Simulation summary

HSE06 gives ScF3 (scandium(III) fluoride) (space group Pm-3m) a computed minimum direct band gap of 9.31 eV.
r2SCAN predicts that LaSc2Ge3 (space group P21) has a theoretical density of 5.62 g/cm³, a decomposition energy (negative if stable) of 79 meV atom⁻¹, a cohesive energy per atom of 4.78 eV atom⁻¹ and a density of states at the Fermi energy of 0.61 per eV per atom.
r2SCAN+rVV10 gives Ag2InSbO6 (space group P-1) a heat of formation of -1.12 eV atom⁻¹.
r2SCAN gives HfTi7MnB18 (space group R3m) a largest local moment of 3.21 μ_B, a magnetisation μ0M of 0.17 T, an abs((N_↑ − N_↓)/(N_↑ + N_↓)) at EF of 42 % and an E(lowest non-FM order) − E(FM) of 46 meV per magnetic atom.
r2SCAN+rVV10 predicts that Y2GaP3 (space group Pnma) has a net spin moment of 0.00 Bohr magnetons per atom.
PBEsol+DMFT at 600 K with a fixed double counting, paramagnetic gives V5Rh3 (space group P-4m2) (double counting: fixed, bands: pbesol, kelvin: 600) a gap in the paramagnetic DMFT spectral function of 0.0 eV, a m*/m_DFT from DMFT of 1.30, an electronic specific heat coefficient γ per formula unit from dynamical mean-field theory of 38.2 mJ/(mol K²), a max. long-lived local moment mz (DMFT, PM phase) of 0.29 μ_B and a maximum DMFT instantaneous local moment √⟨m_z²⟩ of 1.89 μ_B.
r2SCAN gives ordered Sc0.75Al0.25N (space group Cmc21) a heat of formation of -1.99 eV atom⁻¹.
r2SCAN predicts that Zn2ZrO4 (space group Pca21) has an average volume per atom of 11.5 Å³ per atom.
G0W0 with the Bethe-Salpeter equation (from r2SCAN) gives Na2ZrTeO6 (space group P21/c) a lowest direct exciton energy (G0W0+BSE) of 4.98 eV.
PET-MAD, harmonic, on a structure that the potential relaxed and DFT didn't predicts that NbCuSiSb (space group Cmcm) has a lowest Γ-point optical phonon frequency from a machine-learned potential (negative if imaginary) of 12 cm-1, a highest Γ-point phonon frequency without LO-TO splitting (machine-learning potential) of 341 cm-1, a lowest cell-doubling zone-boundary phonon frequency (MLIP, imaginary modes shown as negative) of 6 cm-1, an imaginary soft-mode frequency from an ML potential (most negative value, 0 if none) of 0 cm-1, a maximum phonon frequency (machine-learning potential) of 366 cm-1 and a MLIP-predicted mean phonon wavenumber of 197 cm-1.
r2SCAN predicts that AuIrO4 (space group R-3) has a net spin moment of 0.18 Bohr magnetons per atom.
r2SCAN+rVV10 predicts that Ti2Ni4P3 (space group Pm) has an average volume per atom of 11.9 Å³ per atom.